Calculated properties

r2SCAN+rVV10 predicts that the Ruddlesden-Popper phase Sr5Ti4O13 with 1 Hf substituted for Ti in a cell of 2 formula units (stress-relaxed, space-group C2, aristotype Ruddlesden-Popper axes labelled so that a ≤ b) (remark: not checked against measurements; functionals disagree on whether it's polar; includes local shifts around the defects) has a site-averaged Ti polar displacement δ_a of 0.000 Å, a mean polar off-centring of titanium along the b axis of 0.000 Å, a mean polar displacement Δ_Ti along c of 0.002 Å and a polarization estimated from nominal ionic charges of 0.7 μC cm⁻². r2SCAN+rVV10 gives (Nd, Al) co-substituted perovskite SrTiO3 (1 Nd on Sr sites and 1 Al on Ti sites per 8 formula units) (single quasirandom supercell with P1 symmetry at zero stress, pseudocubic axes a, b, c from shortest to longest) (remark: not checked against measurements; omits the quantum motion that keeps real SrTiO3 non-polar; includes local shifts around the defects) a site-averaged Ti polar displacement δ_a of 0.006 Å, a mean polar off-centring of titanium along the b axis of 0.017 Å and a mean polar displacement Δ_Ti along c of 0.018 Å. PBEsol gives the anatase polymorph of TiO2 with substitution of 1 Ti by P and 1 O by N in every 16 formula units (most stable configuration found, fully relaxed cell, P1 symmetry, ideal anatase axes with a ≤ b) (remark: not checked against measurements; includes local shifts around the defects) a site-averaged Ti polar displacement δ_a of 0.032 Å, a mean polar off-centring of titanium along the b axis of 0.005 Å and a mean polar displacement Δ_Ti along c of 0.018 Å. r2SCAN+rVV10 predicts that perovskite BaTiO3 with 1 Cd for Ba in 8 formula units (stress-free, space group Cm, pseudocubic axes a ≤ b ≤ c) (remark: not checked against measurements; functionals give different space groups; includes local shifts around the defects) has a site-averaged Ti polar displacement δ_a of 0.042 Å, a mean polar off-centring of titanium along the b axis of 0.042 Å and a mean polar displacement Δ_Ti along c of 0.185 Å. PBEsol predicts that perovskite BaTiO3 with 1 W for Ti and 1 Ba vacancy in 8 formula units (lowest arrangement found, stress-free, space group R3m, pseudocubic axes a ≤ b ≤ c) (remark: not checked against measurements; includes local shifts around the defects) has a site-averaged Ti polar displacement δ_a of 0.099 Å, a mean polar off-centring of titanium along the b axis of 0.099 Å and a mean polar displacement Δ_Ti along c of 0.099 Å. PBEsol gives rutile TiO2 with 2 In for Ti and 2 interstitial H in 8 formula units (lowest arrangement found, stress-free, space group Pm, the ideal rutile cell's axes a ≤ b) (remark: not checked against measurements; undoped rutile TiO2 comes out much too soft; includes local shifts around the defects) a site-averaged Ti polar displacement δ_a of 0.003 Å, a mean polar off-centring of titanium along the b axis of 0.057 Å and a mean polar displacement Δ_Ti along c of 0.000 Å. LDA gives a (001)-oriented SrTiO3/SrHfO3 perovskite superlattice (alternating 2 and 2 cation layers, stress-free, SG Pmc2₁ (No. 26), pseudocubic a ≤ b) (remark: not checked against measurements; omits the quantum motion that keeps real SrTiO3 non-polar) a site-averaged Ti polar displacement δ_a of 0.116 Å, a mean polar off-centring of titanium along the b axis of 0.116 Å and a mean polar displacement Δ_Ti along c of 0.000 Å.